GeSb₂S₂Te₂ [R3m] by rev-vdW-DF2 → cell length a 4.090 Å, c 39.05 Å, ρ 5.596 g/cm3, average distance from each atom to its closest neighbor 2.841 Å, mean interlayer spacing ⟨d⟩ 13.02 Å
In₄GaAlN₆ [P3m1], point defect O_N (site 4 of 6), substitution level 1/18 by GGA-PBEsol → cell length a 3.400 Å, c 16.78 Å, average nearest-neighbor distance at the 4-coordinate dopant site 2.136 Å, relative change in volume per atom 0.439 %
K2Hg2BiSb [P-6m2], Ag substituting for Hg (next to 3 Sb), 1 in 8 by GGA-PBEsol → cell length a 4.850 Å, c 10.32 Å, average nearest-neighbor distance at the 3-coordinate dopant site 2.732 Å, relative change in volume per atom -0.020 %
GeSi₃O₈ [C2/m], point defect F_O (site 1 of 3), substitution level 1/24 by GGA-PBEsol → cell length a 8.544 Å, unit cell dimension b 5.519 Å, c 4.292 Å, average nearest-neighbor distance at the 3-coordinate dopant site 1.958 Å, relative change in volume per atom 2.402 %
LaBC [I4mm], point defect Ca_La, substitution level 1/8 by r²SCAN → cell length a 4.056 Å, c 6.841 Å, average nearest-neighbor distance at the 10-coordinate dopant site 2.922 Å, relative change in volume per atom -1.431 %
Mg₂STe [P3m1] by r²SCAN → cell length a 4.291 Å, c 6.982 Å
MgCdSn₂O₆ [R3], point defect Sb_Sn (site 2 of 2), substitution level 1/8 by GGA-PBE → cell length a 5.473 Å, c 14.68 Å, average nearest-neighbor distance at the 6-coordinate dopant site 2.067 Å, relative change in volume per atom 0.930 %
ZnHgSTe [Pmm2], point defect Sb_Te, substitution level 1/8 by r²SCAN → cell length a 4.110 Å, unit cell dimension b 4.296 Å, c 6.107 Å, average nearest-neighbor distance at the 4-coordinate dopant site 2.653 Å, relative change in volume per atom -0.285 %
SnSi5C4Ge2 [P3m1], P substituting for Ge (3-fold site), 25% P by GGA-PBEsol → cell length a 3.317 Å, c 17.92 Å, average nearest-neighbor distance at the 3-coordinate dopant site 2.210 Å, relative change in volume per atom 0.731 %
Zn2HfSnO6 [R3], Cd substituting for Zn (site 2 of 2), 1 in 8 by r²SCAN → cell length a 5.310 Å, c 14.21 Å, average nearest-neighbor distance at the 3-coordinate dopant site 2.162 Å, relative change in volume per atom 1.486 %
Mo4S4SeTe3 [P3m1] by rev-vdW-DF2 → cell length a 3.320 Å, c 26.12 Å
Sr2TiNbO6 [I4/m], La substituting for Sr, 1 in 6 by GGA-PBEsol → cell length a 5.579 Å, c 7.953 Å, average nearest-neighbor distance at the 12-coordinate dopant site 2.773 Å, relative change in volume per atom 0.135 %